DFT results

F interstitial solute at the Sigma 5 (210) symmetric tilt grain boundary with tilt axis [001] in CsCl-type NiAl, one solute per 0.73 nm² of boundary area by r²SCAN (remark: not checked against measurements) => Rice-Wang embrittlement energy per solute atom, signed negative for embrittlers and positive for cohesion enhancers, solute not redistributed after cleavage -2.72 eV, change in work of separation per unit area (solute left in its as-cleaved position) -0.59 J/m2, segregation energy to the free surface from an interstitial site in bulk NiAl, solute left where cleavage leaves it (negative if bound) -4.75 eV
S atom at a Σ9 [1-10] asymmetric tilt boundary with (111)/(-1-15) boundary planes in fcc Cu, one solute per 1.00 nm² of boundary area by r²SCAN (remark: only its sign was checked against measurements) => effect of solute on work of separation, per solute atom, Rice-Wang (positive = cohesion-enhancing, negative = embrittling), ground-state solute site on either fracture surface -2.20 eV, ΔW_sep per unit area with the solute on its preferred fracture surface, at the most stable site -0.35 J/m2
Sc at the (10-12)[1-210] symmetric tilt grain boundary in hcp Ru, one solute atom per 0.69 nm² by PBEsol (remark: only its sign in r2SCAN was checked against measurements) => effect of solute on work of separation, per solute atom, Rice-Wang (positive = cohesion-enhancing, negative = embrittling), ground-state solute site on either fracture surface -1.33 eV
thorium at the Σ9 (114)[1-10] symmetric tilt grain boundary in fcc iridium, one solute per 1.25 nm² of boundary area by r²SCAN (remark: only its sign was checked against measurements; the parted cell's thin grains changed as it relaxed) => effect of solute on work of separation, per solute atom, Rice-Wang (positive = cohesion-enhancing, negative = embrittling), ground-state solute site on either fracture surface -1.75 eV, ΔW_sep per unit area with the solute on its preferred fracture surface, at the most stable site -0.22 J/m2
Pt segregant at the coincidence interface between Cu(111) and β-Si3N4(0001), interfacial solute density of one atom per 0.50 nm², 9:1 surface cells in coincidence at 0°, Si3N4 side strained by -0.3% and -0.3% by RPBE (remark: the same calculation in r2SCAN missed its lab check; an idealized interface, with no sites tried inside the Si3N4; the conductor would break within itself first; the fracture surfaces are metastable; includes a transfer of charge that parted faces wouldn't have) => Rice-Wang change in work of separation per solute atom, solute on the Si3N4 fracture surface (negative if embrittling) 1.41 eV
fluorine at the Σ5 (001) twist grain boundary in body-centered cubic molybdenum, one solute per 0.99 nm² of boundary area by RPBE (remark: only its sign in r2SCAN was checked against measurements) => effect of solute on work of separation, per solute atom, Rice-Wang (positive = cohesion-enhancing, negative = embrittling), ground-state solute site on either fracture surface -3.40 eV
Cl at the coincidence interface of Ru(0001) with β-Si3N4(0001), interfacial solute density of one atom per 1.58 nm², 25:3 surface cells in coincidence at 30°, Si3N4 side strained by 2.6% and 2.6% by RPBE (remark: the same calculation in r2SCAN missed its lab check; an idealized interface, with no sites tried inside the Si3N4) => effect of solute on work of separation, per solute atom, Rice-Wang (positive = cohesion-enhancing, negative = embrittling), Ru-side fracture surface carrying the solute -3.36 eV
Mg-doped Rh Σ5 (210)[001] symmetric tilt grain boundary (fcc), one solute per 0.81 nm² of boundary area by r²SCAN (remark: only its sign was checked against measurements; the host has moments that may be an artifact) => effect of solute on work of separation, per solute atom, Rice-Wang (positive = cohesion-enhancing, negative = embrittling), ground-state solute site on either fracture surface -0.75 eV, ΔW_sep per unit area with the solute on its preferred fracture surface, at the most stable site -0.15 J/m2
Co on the Cu site at the (101)[010] symmetric tilt grain boundary in θ-CuAl2, one solute per 0.92 nm² of boundary area by RPBE (remark: not checked against measurements; a lower structure of the clean boundary exists) => effect of solute on work of separation, per solute atom, Rice-Wang (positive = cohesion-enhancing, negative = embrittling), ground-state solute site on either fracture surface 0.18 eV
interstitial N at the Σ9 (221)[1-10] symmetric tilt grain boundary in CsCl-type RuAl, one solute per 0.80 nm² of boundary area by r²SCAN (remark: not checked against measurements) => effect of solute on work of separation, per solute atom, Rice-Wang (positive = cohesion-enhancing, negative = embrittling), ground-state solute site on either fracture surface -0.55 eV, ΔW_sep per unit area with the solute on its preferred fracture surface, at the most stable site -0.11 J/m2, energy to transfer the solute from an interstitial site in bulk RuAl to its most stable site on either fracture surface -1.20 eV
As substituting for Si at the Σ5 (310)[001] symmetric tilt grain boundary in fluorite NiSi2, one solute atom per 0.92 nm² by PBEsol (remark: not checked against measurements; the fracture surfaces are metastable; the cut leaves faces that lie above the crystal's plain ones) => effect of solute on work of separation, per solute atom, Rice-Wang (positive = cohesion-enhancing, negative = embrittling), ground-state solute site on either fracture surface -0.96 eV